DFT results

At the PBEsol on r2SCAN+rVV10 geometries level, a polar o-phase (Pca21) HfO2 (011) film with 12 layers of metal ions and vacuum on both sides (polar axis c, with 3 H2O taken up on each face and 1 × (H⁺ taken off on the positive face and H⁺ added on the negative face) per 37 Å² cell) (remark: not checked against measurements) shows an E_surf (mean of both faces, relative to the crystal and free H2O at 0 K) of -0.25 J m-2, a total energy referenced to the bulk monoclinic (P21/c) crystal and isolated H2O molecules at T = 0 K of 12.5 meV per cation, a bulk energy difference ΔE, parent phase minus monoclinic (P21/c) phase of 60.0 meV per cation and a reaction energy per cell of the bare film taking up H2O (negative when exothermic) of -10.388 eV.
At the r2SCAN on r2SCAN+rVV10 geometries level, a free-standing (111) film of 5 cation layers cut from polar orthorhombic (Pca21) ZrO2 (polar axis c, with 4 H2O taken up on each face and 1 × (H⁺ taken off on the positive face and H⁺ added on the negative face) per 46 Å² cell) (remark: not checked against measurements) shows an E_surf (mean of both faces, relative to the crystal and free H2O at 0 K) of -0.34 J m-2, a total energy referenced to the bulk monoclinic (P21/c) crystal and isolated H2O molecules at T = 0 K of -46.6 meV per cation, a bulk energy difference ΔE, parent phase minus monoclinic (P21/c) phase of 50.0 meV per cation and a reaction energy per cell of the bare film taking up H2O (negative when exothermic) of -9.634 eV.
At the one-shot HSE06 on r2SCAN+rVV10 orbitals and geometries level, a polar o-phase (Pca21) Hf0.5Zr0.5O2 (111) film with 6 layers of metal ions and vacuum on both sides (polar axis c, Hf and Zr in alternate planes, with 1 × (OH⁻ added on the positive face and H⁺ added on the negative face) per 45 Å² cell) (remark: not checked against measurements) shows an E_surf (mean of both faces, relative to the crystal and free H2O at 0 K) of 0.95 J m-2, a total energy referenced to the bulk monoclinic (P21/c) crystal and isolated H2O molecules at T = 0 K of 289.7 meV per cation, a bulk energy difference ΔE, parent phase minus monoclinic (P21/c) phase of 66.1 meV per cation and a reaction energy ΔE per +/− charge pair deposited on the surfaces of the adsorbate-free slab, with H2O as reactant (negative if downhill) of -2.123 eV.